crystal & space group & theory & result \\
\hline
Rb₂InCrI₆ & I4/m, No. 87 & r2SCAN+U+rVV10 & calculated band gap in the presence of spin-orbit coupling 0.00 eV \\
Ni₂PdGe₂ & Immm, No. 71 & DFT-r2SCAN & interband imaginary permittivity ε″ at 0.5 eV 57; interband imaginary permittivity ε″ at 0.75 eV 34; interband imaginary permittivity ε″ at 1 eV 22; interband imaginary permittivity ε″ at 1.25 eV 19; interband imaginary permittivity ε″ at 1.5 eV 18; interband imaginary permittivity ε″ at 2 eV 16 \\
Y6As2Te3S & C2/m & r2SCAN+rVV10 & unscreened plasma frequency 2.78 eV; root mean square (RMS) electron velocity on the Fermi surface 4.78 ×10⁵ m/s; resistivity–mean free path product (ρλ) 32.4 ×10⁻¹⁶ Ω m²; min. plasma freq. 2.07 eV; ω_p,max 3.24 eV; resistivity–mean free path product along the best axis 24.9 ×10⁻¹⁶ Ω m² \\
NiPt₄Zn₃ & I4/mmm, No. 139 & DFT-r2SCAN & Ni 3d PDOS per atom integrated over occupied states 8.7; normalized first moment of the occupied Ni 3d projected density of states about E_F -2.05 eV; Pt 5d PDOS per atom integrated over occupied states 9.2; normalized first moment of the occupied Pt 5d projected density of states about E_F -3.42 eV; Zn 3d PDOS per atom integrated over occupied states 10; normalized first moment of the occupied Zn 3d projected density of states about E_F -7.38 eV \\